Simulation summary

* amorphous gallium-zinc oxide (2:1 Ga:Zn), H atom (neighbours Zn at 1.74 Å (which has 4 O), Zn at 1.79 Å (3 O), Zn at 2.07 Å (4 O); nearest O at 2.46 and 2.54 Å) at interstitial H (charge 0; as H on metal; nearest metals Zn at 1.7 Å, Zn at 1.8 Å, Zn at 2.1 Å, Ga at 3.3 Å and Ga at 3.5 Å): r²SCAN (remark: a learned potential made the glass; this form is never the stable one in HSE06) isotropic ¹H hyperfine coupling 437 MHz, principal ¹H hyperfine value (smallest in size) 436 MHz, principal ¹H hyperfine value (middle in size) 437 MHz, principal ¹H hyperfine value (largest in size) 439 MHz